α-cristobalite SiO2(101) with 2.4 OSiMe3 and 2.4 OH per nm², surface C atom (bonded to 3 H, and to S of the adsorbate; 1.0 Å below the adsorbate-free surface's top heavy atom) beside reacted SF4 (split into CH3F3S (with CH3 from the slab, with no bond to the surface) and F (on Si)), coverage 0.61 per nm²
functional: r2SCAN on r2SCAN+rVV10 geometries
remark: one of several forms of this termination; other products may be lower
ground-state partial charge on C from Bader analysis: -0.14 e
final-state partial charge on C from Bader analysis, including the charge of the core hole: -1.16 e